We ran r2SCAN with semicore states on a Ga atom (bonded to 5 O at 1.84 to 2.08 Å) in underdense amorphous InGaZnO4 of density 4.75 g/cm³ (undefected host, quenched structure no. 7) (remark: such values missed their lab check; a learned potential made the glass) and found that its C_Q(⁷¹Ga) is 15.2 MHz.

When a Ga atom (bonded to 4 O; 3.24 Å from the defect) at an O vacancy holding two H (charge 0; as two H on metals; the missing O was bonded to 3 Ga; nearest metals Ga at 1.8 Å, Ga at 1.8 Å, Ga at 2.5 Å, Ga at 3.1 Å and Ga at 3.5 Å) in Ga2O3 with an amorphous structure is calculated with DFT (r2SCAN) (remark: such values missed their lab check; a learned potential made the glass), the C_Q(⁷¹Ga) is 24.5 MHz and the asymmetry ηQ of the quadrupole coupling tensor is 0.67.

We ran LAK on r2SCAN geometries on a Ga atom (with a share of the trapped electrons; neighbours O at 1.88, 1.89 and 1.92 Å; nearest metal Ga at 2.41 Å; 4.38 Å from the defect) at interstitial H (charge -1; as a hydroxyl; nearest metals Ga at 2.5 Å, Ga at 2.5 Å, Zn at 2.9 Å, Ga at 3.0 Å and Ga at 3.2 Å) in amorphous gallium-zinc oxide (2:1 Ga:Zn) (remark: such values missed their lab check; a learned potential made the glass; metals trap two of the electrons, and in HSE06 such forms are almost never as stable as charge +1; includes a lasting rearrangement of the glass) and found that its C_Q(⁷¹Ga) is -22.6 MHz and its asymmetry ηQ of the quadrupole coupling tensor is 0.26.

We ran DFT (r2SCAN) on a Ga atom (bonded to 5 O at 1.85 to 2.35 Å) in amorphous indium-gallium oxide (1:1 In:Ga) (undefected host, quenched structure no. 2) (remark: such values missed their lab check; a learned potential made the glass) and found that its C_Q(⁷¹Ga) is -23.3 MHz and its asymmetry ηQ of the quadrupole coupling tensor is 0.24.

When a Ga atom (bonded to 4 O; 3.46 Å from the defect) at an O vacancy holding two H (charge 0; as two H on metals; the missing O was bonded to 1 In, 2 Ga and 1 Zn; nearest metals Ga at 1.8 Å, Ga at 2.1 Å, In at 2.1 Å, Zn at 2.6 Å and Zn at 3.6 Å) in amorphous In-Ga-Zn oxide (In:Ga:Zn = 1:2:1) is calculated with LAK on r2SCAN geometries (remark: such values missed their lab check; a learned potential made the glass), the C_Q(⁷¹Ga) is -23.1 MHz.